Simulation summary

Crystal  Space group  Functional  ΔHf [eV atom⁻¹]
MnBO3  R-3c  DFT (PBEsol)  -2.05